Compound	Functional	Remark	Segregation energy referenced to the identical defect in bulk TiN (negative values favor segregation) [eV]
diffusion of the O interstitial or interstitialcy along the Σ13 (510)[001] symmetric tilt grain boundary in rock-salt TiN	GGA-PBEsol	not checked against measurements	-5.86